Computed values

At the PBEsol level, MgScGaO4 (R3m) (-1.6% biaxial strain in the (0001) plane) shows a CBM effective mass of 0.41 m_0. At the revTPSS level, BaMgTi$_2$O$_6$ (barium magnesium titanium oxide) (Pmm2) (remark: doubtful) shows a CBM effective mass of 1.01 m_0. At the PBEsol level, SiGe (P3m1) ([1$\bar{1}$00]–[0001] shear strain: +1.5%) (remark: doubtful: the gap is so narrow that the bands may be inverted) shows a CBM effective mass of 0.23 m_0. According to LDA, InGaAl₂N₄ (Pm) has a CBM effective mass of 0.21 m_0. At the PBE+D3 level, corundum-type In$_2$O$_3$ (R$\bar{3}$c) (-2.4% equibiaxial strain in (0001)) shows a CBM effective mass of 0.17 m_0. As measured, unstrained In2O3 (cubic, Ia-3) has an electron mass of 0.3 m_e. According to PBE, LiNbS$_3$ (lithium niobium sulfide) (R3c) (-1.5% equibiaxial strain in (0001)) has a CBM effective mass of 0.66 m_0. According to r2SCAN, LaScTa₂O₈ (No. 8) has a CBM effective mass of 1.51 m_0. According to vdW-DF-C09, Cu$_2$Ga$_2$S$_3$Se (C2) has a CBM effective mass of 0.11 m_0. According to PBEsol, Sr2HfZrO6 (P4/mmm) has a CBM effective mass of 0.48 m_0. At the PBEsol level, TiO$_2$ (titanium oxide) (P6$_2$22) shows a CBM effective mass of 1.15 m_0. When TiO2 (anatase, I41/amd) is measured, the electron mass is 1 m_e (approximate). At the GLLB-SC level, PbGa2O4 (Cc) (+1.5% biaxial strain in the (001) plane) (remark: doubtful) shows a CBM effective mass of 0.85 m_0. According to vdW-DF-C09, monoclinic K$_2$SnBr$_6$ (-1.5% (001) biaxial strain, out-of-plane dimension fixed) has a CBM effective mass of 0.58 m_0.